Computed values

HSE06 predicts that a fourfold-coordinated vacancy in polar HfO2 at Δμ(O) = −3 eV has a thermal ionization energy of the first trapped electron of 2.59 eV, a first-electron relaxation energy of 1.36 eV, an optical trap depth E_opt for the first electron of 3.95 eV and an EB of 0.000 eV.